Computed values

When a two-dimensional (2D) nanosheet of Mo2SeTe3 (Pm, No. 6) (1 monolayer) is calculated with r2SCAN+rVV10+SOC (remark: doubtful), the work function φ is 4.54 eV.
When the CaNiRuGe2(100) surface (I-4m2, No. 119) (6.0 Å thick film) is calculated with PBEsol, the work function φ is 4.22 eV.
When the CaY2Ru(110) surface (P4/mmm, No. 123) (12.0 Å thick film) is calculated with rev-vdW-DF2, the work function φ is 3.18 eV.
When a (001) thin film of WCr2 (approx. thickness 13 Å, V instead of the outermost Cr) is calculated with r²SCAN (remark: doubtful), the work function φ is 3.54 eV.
We ran PBEsol on the Ag5Cu4(101) surface (I4/mmm, No. 139) (11.3 Å thick film) and found that its work function φ is 4.38 eV.
When the (10-10) surface of UPdSn (P63/mmc) (12.8 Å film) is calculated with PBEsol, the work function φ is 4.70 eV.
When a (10-10) film of Zr3C2N (about 8 Å thick ({211} on the underlying cubic axes), with B for the outermost C) is calculated with TM, the work function φ is 3.95 eV.
We ran LDA on the Ti2PtNi2(100) surface (P4/mbm, No. 127) (13.4 Å thick film) and found that its work function φ is 4.20 eV.
When a two-dimensional (2D) nanosheet of CuBr2 (copper dibromide) (C2/m, No. 12) (2 monolayers) is calculated with rev-vdW-DF2, the work function φ is 6.14 eV.
We ran r²SCAN on the (101) surface of Si4C (I41/amd) (10.4 Å film) and found that its work function φ is 5.15 eV.
We ran HSE06 on a (010) thin film of Pt5In (approx. thickness 12 Å, Ag instead of the outermost Pt) (remark: doubtful) and found that its work function φ is 4.04 eV.
When the Mg2PdGa3(10-10) surface (P6_3/mmc, No. 194) (13.6 Å thick film) is calculated with r2SCAN+D3(BJ), the work function φ is 3.90 eV.
When the MgLa3Al(001) surface (Cmcm, No. 63) (10.9 Å thick film) is calculated with HSE12, the work function φ is 3.17 eV.
We ran HSE03 on the (11-20) surface of Sr2NiCu3Si2 (P3m1) (8.1 Å film) and found that its work function φ is 3.31 eV.
We ran PBEsol+SOC on the (100) surface of UAsS (P4/nmm) (9.5 Å film) and found that its work function φ is 3.76 eV.
We ran LDA on the (101) surface of Cr2Co (I4/mmm) (9.4 Å film) and found that its work function φ is 4.84 eV.
When the SrPd4Si4(100) surface (I4/m, No. 87) (8.3 Å thick film) is calculated with HSE06, the work function φ is 4.21 eV.
When the La7Bi3N2(010) surface (Cmmm, No. 65) (12.7 Å thick film) is calculated with PBEsol, the work function φ is 2.69 eV.
When the (11-20) surface of Ti4GaC2Se (P-6m2) (6.3 Å film) is calculated with HSE06, the work function φ is 3.58 eV.
When a (001) thin film of NiCuTe (≈12-Å-thick layer with the outermost Cu substituted by Mn, indices in the ordered crystal's lattice basis) is calculated with r²SCAN, the work function φ is 3.95 eV.
When the Au2GaSn2(110) surface (Cmc2_1, No. 36) (8.1 Å thick film) is calculated with MS-B86bl, the work function φ is 4.12 eV.
When a (11-20) film of Sc2SnN (about 10 Å thick (on the ordered crystal's own axes), with Y for the outermost Sc) is calculated with WC, the work function φ is 2.11 eV.
We ran PBEsol on the RhSn4(110) surface (Ccce, No. 68) (5.5 Å thick film) and found that its work function φ is 4.40 eV.
We ran r²SCAN on the Co5Pt2(001) surface (C2/m, No. 12) (11.4 Å thick film) and found that its work function φ is 4.53 eV.